With optPBE-vdW, we obtain for YAu5 [F-43m] a volume of 20 Å³ per atom. Calculations on BaIrPdO6 [P312] (-0.8% biaxial strain in the (0001) plane) with GGA-PBEsol yield a magnetic moment of 0.3 μB per atom.